Computed values

Task: estimate the HSE06 result for a substitutional P impurity at the Si site (PSi) in HgCu2SiTe3S in Cm, no. 8.
Answer: trap level Et − Ev (1+/0) 0.78 eV and trap depth Ec − Et (1+/0) 0.01 eV

Q: What does HSE06 give for the H-vacancy pair (H(i)–V(Hf)) in o-HfO2 in Pca21, no. 29?
A: The trap level Et − Ev (1-/3-) is 1.70 eV and the trap depth Ec − Et (1-/3-) is 4.39 eV.

Q: What does HSE06 give for a substitutional N impurity at the O site (NO) in K2NiF4-type Ca2GeO4 in I4/mmm, no. 139 (Wyckoff 4c, x = 0, y = 0.5, z = 0)?
A: The trap level Et − Ev (3+/2+) is 0.47 eV, the trap depth Ec − Et (3+/2+) is 4.62 eV, the trap level Et − Ev (2+/1+) is 1.46 eV, the trap depth Ec − Et (2+/1+) is 3.63 eV, the trap level Et − Ev (1+/0) is 1.60 eV and the trap depth Ec − Et (1+/0) is 3.48 eV.

Task: estimate the HSE06 result for the vacancy-La pair (VCa–LaCa) in CaF2 in Fm-3m, no. 225 (remark: the host may rearrange around La_Ca–v_Ca(+2); a lower state of La_Ca–v_Ca(+2) may be missing; the host may rearrange around La_Ca–v_Ca(+1)).
Answer: trap level Et − Ev (2+/1+) 0.65 eV and trap depth Ec − Et (2+/1+) 8.81 eV

Q: What does r2SCAN with HSE06 band edges give for Ga vacancy in GaAlP2 in R3m (remark: further charges may be stable)?
A: The trap level Et − Ev (1-/2-) is 1.25 eV, the trap depth Ec − Et (1-/2-) is 1.01 eV, the trap level Et − Ev (2-/3-) is 1.58 eV and the trap depth Ec − Et (2-/3-) is 0.68 eV.

Task: estimate the HSE06 result for a native N interstitial (N(i)) in VMg2N3 in Cmc21, no. 36.
Answer: trap level Et − Ev (1+/0) 0.84 eV, trap depth Ec − Et (1+/0) 2.21 eV, trap level Et − Ev (0/1-) 2.54 eV and trap depth Ec − Et (0/1-) 0.52 eV

Task: estimate the HSE06 result for a Cu vacancy (VCu) in In2CuPS2 in I-4m2, no. 119.
Answer: trap level Et − Ev (0/1-) 0.05 eV and trap depth Ec − Et (0/1-) 0.93 eV

Task: estimate the HSE06 result for Cu on the Ga site (CuGa) in chalcopyrite GaCuS2.
Answer: trap level Et − Ev (0/1-) 0.38 eV, trap depth Ec − Et (0/1-) 1.77 eV, trap level Et − Ev (1-/2-) 1.11 eV and trap depth Ec − Et (1-/2-) 1.03 eV

Task: estimate the r2SCAN with HSE06 band edges result for a H interstitial defect (H(i)) in 21R-SiC.
Answer: trap level Et − Ev (1+/1-) 1.83 eV and trap depth Ec − Et (1+/1-) 0.91 eV

Task: estimate the DD-RSH-CAM result for C on O's site in alpha-V2O5 in Pmmn (site 2a at 0.25 0.25 0.01) (remark: further charges may be stable).
Answer: trap level Et − Ev (4+/3+) 1.37 eV, trap depth Ec − Et (4+/3+) 3.11 eV, trap level Et − Ev (3+/1+) 3.81 eV and trap depth Ec − Et (3+/1+) 0.67 eV

Q: What does r2SCAN with HSE06 band edges give for Co on In's site in In2Ti2O7 in C2/m (remark: further charges may be stable)?
A: The trap level Et − Ev (2+/1+) is 0.94 eV, the trap depth Ec − Et (2+/1+) is 3.93 eV, the trap level Et − Ev (1+/0) is 1.24 eV, the trap depth Ec − Et (1+/0) is 3.62 eV, the trap level Et − Ev (0/1-) is 2.54 eV and the trap depth Ec − Et (0/1-) is 2.32 eV.

Task: estimate the r2SCAN with HSE06 band edges result for interstitial Ta in Na2Ta4O11 in R-3c (remark: further charges may be stable).
Answer: trap level Et − Ev (5+/3+) 3.68 eV, trap depth Ec − Et (5+/3+) 1.33 eV, trap level Et − Ev (3+/1+) 4.10 eV and trap depth Ec − Et (3+/1+) 0.91 eV